First-principles data

With RPBE, we obtain for AuCuSn2 (space group P-3m1) (-3.6% uniaxial strain along [0001], other dimensions held) a DOS near EF (about ±0.2 eV) of 0.302 states/eV per atom and a mean Fermi velocity ⟨vF⟩ of 11.76 10⁵ m/s.